When the band of the antisymmetric Si-O stretch of O bonded to two Si (one mode per cell) at the reacting site before the step O-SiMe3* + MoO2Cl2 → O-MoO2Cl* + SiMe3Cl (earlier: SiMe3(NMe2) binds at O-H and loses NMe2 as HNMe2) on α-cristobalite SiO2(101) surface with 4.9 single silanol groups per nm² (simulation cell of 1.6 nm²) is calculated with r2SCAN+rVV10, the mean bond length ⟨r⟩ of the stretching bonds is 1.626 angstrom and the Cartesian force constant of the bonded pair projected onto the bond axis is 25.6 eV/Å².

We ran ωB97X-D3(BJ) on the transition state of the gas-phase ligand exchange Ni(CH2CHCH2)Cp + SiCl(CH3)3 → NiCpCl + Si(CH2CHCH2)(CH3)3 (S = 1 pathway) and found that its length of the breaking Ni–C bond is 2.13 angstrom, its MBO(Ni–C) for the breaking bond is 1.26, its length of the breaking Si–Cl bond is 2.36 angstrom, its MBO(Si–Cl) for the breaking bond is 0.58, its length of the developing nickel–chlorine bond is 2.34 angstrom and its Mayer bond order of the forming Ni-Cl bond is 0.52.

We ran r2SCAN on F on O's site next to Sr on Hf's site in HfZrO4 in Pc (an ordered alloy, in its lowest form at each charge) (remark: not checked against measurements) and found that its relaxation volume of the defect with charge -3, electron chemical potential at the VBM is 16.5 Å^3 and its V_rel (q = -3, EF = CBM) is 10.2 Å^3.

We ran r2SCAN on an O atom (neighbours Ga at 1.80 Å (which has 5 O), In at 2.13 Å (5 O), In at 2.25 Å (4 O); 3.41 Å from the defect) at an O vacancy with one H 3.9 Å away (charge -1; as H on metal; the missing O was bonded to 2 Ga and 1 Zn; the metals nearest to the vacant site are Ga at 1.3 Å, Ga at 2.1 Å, In at 2.1 Å, Ga at 3.3 Å and Ga at 3.4 Å) in amorphous In-Ga-Zn oxide (In:Ga:Zn = 1:2:1) (remark: not checked against measurements; a learned potential made the glass; metals trap two of the electrons, and in HSE06 such forms are almost never as stable as charge +1; without the cell's charged background, about 0.2 eV higher per unit of positive charge; with the core hole its sign may differ) and found that its initial-state oxygen 1s core-electron binding energy minus its mean value in the film without defects is -0.82 eV and its change in the atom's initial-state O 1s binding energy on introducing the defect is -0.49 eV.

We ran optB88-vdW//rev-vdW-DF2 on acac(ads) + HCOOH(ads) → Hacac(ads) + HCOO(ads) on Rh(100) (Hacac: acetylacetone (enol), acac: acetylacetonate) (remark: the same calculation in rev-vdW-DF2 missed its lab check; a lower minimum lies just before the saddle; the top lies below the separated reactants or products) and found that its ETS − EIS, with the reactants adsorbed separately as the initial state is -0.14 eV.

We ran HSE06 ΔSCF on r2SCAN+rVV10 geometries on an F atom (in F3S; bonded to S) of reacted SF4 (split into F3S (on O and Zr) and F (on Zr)) on bare m-ZrO2(-111) surface (0.75 nm⁻² coverage) (remark: not checked against measurements; other products may be lower) and found that its F 1s BE shift from the 4-atom average of F bonded to S in gas-phase SF4 is -1.17 eV.

When the reactant complex (RC) for the ligand-exchange reaction Sn(CH3)2Cl2 + Al(CH3)3 → Sn(CH3)3Cl + Al(CH3)2Cl in the gas phase (in the singlet electronic state) is calculated with ωB97X-D3(BJ), the aluminum–chlorine distance for the bond that the reaction forms is 2.49 angstrom and the Al–Cl Mayer BO (bond made in the reaction) is 0.36.

When an O atom (bonded to 1 In and 2 Ga; 3.45 Å from the defect) at an O vacancy (charge 0; the missing O was bonded to 1 In and 2 Ga; nearest metals In at 1.6 Å, Ga at 1.7 Å, Ga at 2.4 Å, Ga at 3.2 Å and Ga at 3.7 Å) in amorphous In-Ga oxide (In:Ga = 1:2) is calculated with HSE06 on r2SCAN geometries (remark: such values missed their lab check; a learned potential made the glass), the oxygen-17 quadrupolar coupling C_Q is 5.62 MHz.

We ran r2SCAN ΔSCF on r2SCAN+rVV10 geometries on a Si atom (in C2H6ClSi; bonded to 2 C and Cl, and to C of the surface) of reacted SiMe3Cl (split into C2H6ClSi (on C and Si) and CH3 (on Si)) on clean 4H-SiC(11-20) surface (0.93 nm⁻² coverage) (remark: not checked against measurements; other products may be lower) and found that its core-level shift (CLS) of Si 2p3/2 relative to the Si atom with 3 C and one Cl as nearest neighbors in the free Me3SiCl molecule is 0.15 eV, its initial-state Si 2p3/2 chemical shift relative to Si bonded to 3 C and Cl in gaseous chlorotrimethylsilane (SiMe3Cl) is 1.91 eV and its ΔEFS(Si 2p3/2) relative to Si bonded to 3 C and Cl in gaseous SiMe3Cl is -1.76 eV.

We ran rev-vdW-DF2 on AlH(CH3) adsorbed on Al-terminated γ-TiAl(110) precovered with 17.5 F per nm² (A = 1.37 nm²) (remark: this method missed its lab check on clean surfaces; the surface itself rearranges; the layer rearranges into a lower form than its reference; the search may have missed a lower arrangement of the layer; may include a further rebuilding of the surface; it binds differently on the clean surface) and found that its change in adsorption energy relative to the clean surface (positive = weaker binding) is 0.38 eV.

When a defect pair of carbon incorporated on the boron sublattice and a hydrogen interstitial (C_B–H_i) in c-boron nitride (charge 0, C3v symmetry, local vibrational mode: the highest of 2, mainly a stretch of C-H) is calculated with PBEsol at r2SCAN's lattice (remark: rough, as the stretch pulls hard on its neighbours), the vibrational frequency in the harmonic approximation is 2609 cm^-1.

When an In atom (bonded to 6 O at 2.07 to 2.49 Å) in a-In-Ga-O (cation ratio In:Ga = 2:1) (pristine, quenched model 4) is calculated with HSE06 on r2SCAN geometries (remark: such values missed their lab check, which had only other elements; a learned potential made the glass), the ¹¹⁵In quadrupolar coupling constant C_Q is -235 MHz.

We ran r2SCAN with half a core hole on the O atom (of those within 4 Å) whose 1s level changes most at an O vacancy (charge 0) in a-In-Zn-O (cation ratio In:Zn = 2:1) (remark: such values missed their lab check; a learned potential made the glass; some sites may ionize in a larger cell; some sites aren't minima in HSE06; some sites include a lasting rearrangement of the glass) and found that its 23-site average of the O K-shell photoabsorption threshold Eth (0.25 Mb crossing, 1 eV smearing, calibrated to the experimental ZnO peak position) is 530.84 eV, its minimum O K-edge absorption onset over 23 sites (cross-section threshold 0.25 Mb, 1 eV broadening, calibrated to the measured ZnO peak) is 529.60 eV, its highest O K-edge XAS onset energy among 23 sites (at a cross section of 0.25 Mb, broadened by 1 eV, aligned to the experimental ZnO peak) is 532.12 eV, its O K-edge onset std. dev. (1σ, 23 sites) is 0.52 eV, its photon energy at which the O K-edge absorption cross-section rises to 0.25 Mb (mean of the 7 sites where the absorber is bonded to 3 In, 1 eV broadening, calibrated on the experimental ZnO peak) is 530.40 eV and its O K-edge absorption onset averaged over the 6 sites bonded to 3 In and 1 Zn (0.25 Mb threshold, 1 eV broadening, calibrated to the measured ZnO peak) is 531.35 eV.

When gaseous Ti(CH2tBu)Cl3 (name: trichloro(neopentyl)titanium) is calculated with ωB97M-V//ωB97X-D3(BJ), the energy of the optimised anion relative to the vertically formed anion is -0.51 eV.

We ran harmonic transition-state theory on r2SCAN+rVV10//rev-vdW-DF2 on the reaction CH3CCH3* → CH3CCH2* + H* on Al-terminated Ni2Al3(10-11) (remark: the same calculation in rev-vdW-DF2 missed its lab check on barriers) and found that its base-10 logarithm of the forward reaction rate constant in s⁻¹ at 200 °C is 2.8, its base-10 logarithm of the forward reaction rate constant in s⁻¹ at 300 °C is 4.6, its base-10 logarithm of the forward reaction rate constant in s⁻¹ at 400 °C is 5.9 and its log10(k_rev/s⁻¹) at 300 °C, per site at unit coverages is 2.9.

When random substitution of titanium by chromium in titanium disilicide in Fddd, orthorhombic (defect concentration 11.9 per 100 sites overall, 36% on the Ti sublattice, FM starting configuration, frozen lattice, orientationally averaged, 1/ρ = 1/ρ_↑ + 1/ρ_↓) is calculated with r2SCAN + Kubo-Greenwood on PBEsol geometries (remark: spin mixing could raise it; this functional tends to overestimate metals' moments), the electrical resistivity in the T → 0 limit is 138 micro-ohm cm and the residual electrical resistivity normalized by defect concentration is 12 μΩ cm per % of sites.

When interstitial hydrogen near the interface between amorphous Al2O3 and bixbyite In2O3(001) (depth 2.6 Å in bixbyite In2O3 (from interface 2), 1 O neighbours at q = +1, 1 In neighbours at q = -1) is calculated with HSE06 (remark: one site in one model; a metastable level; this method missed its lab check), the ε(0/-1) relative to the valence band maximum of bixbyite In2O3 is 2.18 eV, the transition level below conduction band of bixbyite In2O3 (0/-1) is 0.42 eV, the Et − Ev (0/-1), a-Al2O3 is 1.74 eV and the thermodynamic transition level (0/-1), energy below the conduction band minimum of amorphous Al2O3 is 3.70 eV.

When monoclinic (P21/c) Hf0.5Zr0.5O2 with Sr on 3.12% of the cation sites and W on 3.12% of the cation sites (stress-free, one quasi-random Hf15Zr15SrWO64 cell) is calculated with HSE06 on r2SCAN+rVV10 geometries (remark: not checked against measurements), the relative energy (polar Pca2_1 phase = 0) is -52.4 meV per formula unit.

When the band of the Mo-O stretch of O bonded to Mo (one mode per cell) at the reacting site after the step O-H* + MoO2Cl2 → O-MoO2Cl* + HCl on amorphous HfO2 surface model (OH coverage = 6.7 nm⁻²) (simulation cell of 1.2 nm²) is calculated with rev-vdW-DF2 (remark: one small patch, and a learned potential made the glass; the product may have lower forms), the mean bond length ⟨r⟩ of the stretching bonds is 1.692 angstrom.

When an O atom (bonded to 2 In and 1 Ga; 2.85 Å from the defect) at interstitial H (charge -1; as H on metal; nearest metals Ga at 1.7 Å, Zn at 1.7 Å, Ga at 2.5 Å, In at 3.5 Å and In at 3.6 Å) in amorphous In-Ga-Zn-O (In:Ga:Zn = 2:3:1) is calculated with HSE06 on r2SCAN geometries (remark: such values missed their lab check; a learned potential made the glass; usually not the lowest form at this charge; includes a lasting rearrangement of the glass), the oxygen-17 quadrupolar coupling C_Q is 5.52 MHz.

When the gas-phase ligand exchange TaH3Cp2 + AlH3 → TaH4Cp + AlH2Cp is calculated with PW6B95-D3(BJ)//ωB97X-D3(BJ) (remark: not checked against measurements; part of the path wasn't followed, so the barrier may be higher), the relative enthalpy ΔH of the singlet TS in step 1 of 2 at 298 K (separated reactants as zero) is 24.3 kJ mol⁻¹.

We ran r2SCAN on an O atom (bonded to 1 In and 3 Zn at 1.93 to 2.19 Å) in amorphous In-Ga-Zn-O (In:Ga:Zn = 1:3:6) (pristine, quenched model 8) (remark: such values missed their lab check; a learned potential made the glass) and found that its oxygen-17 quadrupolar coupling C_Q is 1.74 MHz and its ηQ is 0.67.

We ran transition-state theory on r2SCAN+rVV10 on an isolated Ga atom adsorbed on the basal plane of single-layer 1T-PtS2 (remark: this method missed its lab check on barriers; may depend on the cell and k-mesh) and found that its single-path hopping rate in the most favourable direction at 25 °C is 1.5e+10 s⁻¹ and its single-path hopping rate in the most favourable direction at 100 °C is 3.9e+10 s⁻¹.

When the recoil ejection of Zn from the surface of bare wz-ZnO(10-10) (Zn atom 0.34 Å below the topmost atom, with 3 Zn-O bonds to the surface, 9.847 eV recoil along the outward surface normal, 1.34 nm² cell, 0 K, single trajectory) is calculated with r2SCAN molecular dynamics, the local magnetic moment in the atomic spheres of the Zn at 110.18 fs is 0.15 μB and the local magnetic moment in the atomic spheres of the Zn at 146.18 fs is 0.09 μB.

We ran RPBE ΔSCF on r2SCAN+rVV10 geometries on a surface Al atom (bonded to 3 Al, and to C and Zn of the adsorbate; 1.7 Å above the adsorbate-free surface's top heavy atom) beside the adsorbed product of the step ZnEt* → Zn* + Et* (earlier: ZnEt2 dissociates at its bond to Et) on bare Al(111) surface (0.91 nm⁻² coverage) (remark: its lab check passed, but had no case like this; the product may have lower forms) and found that its binding energy of the Al 2p3/2 photoemission line (zero at the Fermi level, calibrated using one measured line) is 72.38 eV and its aluminum 2p3/2 core-electron binding energy shift (ΔCEBE) from the same level in the substrate is -0.27 eV.

When the recoil ejection of F from the surface of initially bare diamond(100), with symmetric dimers (2×1), then modified (added F: 15.8 per nm²) (single trajectory, topmost F bonded to 1 surface C atom and given 5.482 eV of kinetic energy along the outward normal, 1.01 nm² supercell, T = 0 K) is calculated with r2SCAN molecular dynamics, the local magnetic moment in the atomic spheres of the F at 7.74 fs is 0.00 μB, the local magnetic moment in the atomic spheres of the F at 18.48 fs is 0.00 μB, the local magnetic moment in the atomic spheres of the F at 36.38 fs is 0.64 μB, the local magnetic moment in the atomic spheres of the F at 59.78 fs is 0.72 μB and the local magnetic moment in the atomic spheres of the F at 88.37 fs is 0.74 μB.

We ran optB88-vdW//rev-vdW-DF2 on CH3CH2OH* → CH2CH2OH* + H* on Cp-precovered Ir(111) (1.9 Cp/nm²) (A = 1.61 nm²) (remark: the same calculation in rev-vdW-DF2 missed its lab check on clean surfaces' barriers; the layer has a lower arrangement that the search missed; it binds differently on the clean surface; the clean surface's cell may differ in width) and found that its transition-state destabilization relative to the clean surface, both energies referenced to the gas (positive = less stable) is 0.28 eV.

When an N atom (in C6H18N3Ti; bonded to 2 C and Ti, and to Cu of the surface) of the adsorbed product of the step Ti(NMe2)4 → Ti(NMe2)3* + NMe2* on bare Cu(100) surface (0.99 nm⁻² coverage) is calculated with r2SCAN on r2SCAN+rVV10 geometries (remark: the product may have lower forms), the ground-state Bader charge of N is -1.22 e, the Bader charge on N in the core-hole state, including the charge of the hole is -1.19 e and the Bader electrons gained by the adsorbate upon core-hole creation (overestimates the charge transfer) is 0.69.

We ran RPBE//r2SCAN+rVV10 on the reaction Br(g) → Br(surface) on tungsten (110) surface, bare before adsorption, with 4.7 × 10¹⁴ Br atoms/cm² adsorbed (cell area 0.85 nm²) (remark: r2SCAN+rVV10 missed its lab check) and found that its average reaction energy from zero to this coverage is -3.23 eV.

When the band of the Si-Cl stretch of Cl bonded to Si (one mode per cell) at the reacting site before the step Cl* + H* → HCl(g) (at the two atoms of one dimer (Si-Cl and Si-H)) on otherwise adsorbate-free Si(001)(2×1) (simulation cell of 2.4 nm²) is calculated with PBEsol (remark: not checked against measurements), the surface-normal component of the infrared intensity per cell is 21 km/mol.

When [CoBr(H2O)5]²⁺(aq) (singlet state, octahedral geometry) is calculated with B3LYP-D4/C-PCM with no outer waters (remark: a species may have a lower form), the interatomic distance between bonded cobalt and bromine atoms is 2.375 angstrom, the length of the shortest Co–OH₂ bond is 1.920 angstrom and the greatest cobalt–oxygen bond length to an aqua ligand is 1.975 angstrom.

When Be on Ga's site in β-Ga2O3 in C2/m (charge +1, spin 1, on the Ga site with 4 O at a mean 1.84 Å, about C1 symmetry, nucleus: Ga with 6 O at 1.92 to 2.15 Å, 2.15 Å from the atom with the most spin, mean of 2 alike) is calculated with PBEsol on HSE06 geometries (remark: a lower, rearranged state exists), the ⁶⁹Ga quadrupole coupling constant is 22.7 MHz and the Voronoi spin population of the atom is -0.005 electrons.